Simulation summary

compound	space group	method	remark	enthalpy of mixing ΔH_mix with respect to pure P63/mmc titanium and P63/mmc nickel [meV atom⁻¹]
TiNi3	P63/mmc	r²SCAN	doubtful: it includes the strain energy of another functional's geometry	-492.0